DFT results

With RPBE-D3//r²SCAN+rVV10, we obtain for MoOCl4 on CH3-passivated amorphous SiO2 with 4.1 Si-bound CH3 groups per square nanometre (coverage 0.69 per nm², intact) (remark: not checked against measurements; one small patch, and a learned potential made the glass) an E_slab+ads − E_slab − E_ads,free of -0.61 eV. Calculations on monoclinic HfO2, space group P21/c, doped with lanthanum (6.25% of cation sites) and containing 1.56% compensating oxygen vacancies (clamped to the polar phase's (001) plane at +3% biaxial strain, in its own lowest orientation, one quasi-random Hf30La2O63 cell) with r²SCAN+rVV10 yield an effective coordination of La atoms of 6.1, an average bond length of La of 2.357 Å, an effective coordination of Hf atoms of 6.5, an average bond length of Hf of 2.129 Å, an effective coordination of O atoms of 3.3 and an average bond length of O of 2.138 Å.